Si2N2O (space group Cmc21), Co migration by the interstitial mechanism, path: the lowest for long-range travel along one line, charge +1 by r²SCAN (remark: a rival form or path lies close; the supercell may bias an open shell's anisotropy; a doubtful electronic state; it may have changed its form; not checked against measurements) → E$_m$ at -2% biaxial (001) in-plane strain 0.574 eV